Computed values

When sulvanite-type copper tantalum selenide is calculated with r2SCAN+rVV10, the atomic volume is 22.1 Å³ per atom. We ran GGA-PBEsol on Ba1 Ge1 Ru1 Zr2 [P4/nmm, no. 129] and found that its shear modulus is 21 GPa and its modulus of elasticity in tension is 49 GPa. When Cs1 Sb2 V2 [C2/m, no. 12] is calculated with r2SCAN+rVV10 (remark: the magnetic order is undecided), the net magnetic moment μ is 0.24 Bohr magnetons per atom. When As1 O3 Sc1 [Pnma, no. 62] is calculated with r²SCAN, the bulk elastic modulus is 137 GPa.